Calculated properties

intermetallic Ag$_{4}$Au$_{5}$Cu [P2/m] / optB88-vdW (remark: doubtful: it includes the strain energy of another functional's geometry) / energy of formation 0.0 eV per atom
W$_{3}$CrO$_{12}$ (tungsten chromium oxide) [Cm], 15 GPa / rSCAN / computed smallest direct gap 1.400 eV
D019 Fe$_{3}$Ge, uniaxial [0001] strain of +2.4% / r2SCAN+SOC / computed band gap 0.0 eV
Rb2CdGeSe4 [I-4], +4.5% shear strain between [100] and [001] / SOGGA11 / hole mass (harmonic mean over directions) 1.487 m_e